crystal; method; remark; base-10 logarithm of the doping limit per cm³
CdTe doped to 10^20.7 cm⁻³ with silver and grown at 300 °C with the anion chemical potential a fraction 1 of the way from the anion-poor to the anion-rich limit; our DFT code (r²SCAN); in holes, at the solubility limit; 19.04
GaSb doped to 10^20.1 cm⁻³ with zinc, grown at 700 °C in 10^−1 bar of hydrogen with the anion chemical potential a fraction 0.2 of the way from the anion-poor to the anion-rich limit, and subsequently annealed at 400 °C; VASP (PBEsol); in holes, at the solubility limit; 20.61
MoS₂ doped to 10^18.3 cm⁻³ with niobium and grown at 480 °C with the anion chemical potential a fraction 0 of the way from the anion-poor to the anion-rich limit; HSE06 defect energies with mass action; in holes, at the solubility limit; 17.80
10^18 cm⁻³ Si in AlGaN with 85% Al, grown at 1050 °C and Δμ(N) = −0.3 eV; our DFT code (r²SCAN, Freysoldt); the most electrons that any dose of the donor gives; 16.57